Calculated properties

formula	case	method	Si-Cl distance at the transition state (a bond that the reaction forms) [Å]	O-H distance at the transition state (a bond that the reaction forms) [Å]	scissile Cl–H bond length in the transition structure [Å]	scissile Si–O bond length in the transition structure [Å]
(101) surface of α-cristobalite SiO₂ with a single-silanol density of 4.9 nm⁻²	etch step (*O)SiF(CH3)2 + HCl(g) → *OH + SiClF(CH3)2(g) (HCl breaking the last Si-O back bond), 1.63 nm² supercell	r²SCAN+rVV10	2.21	0.98	2.16	2.06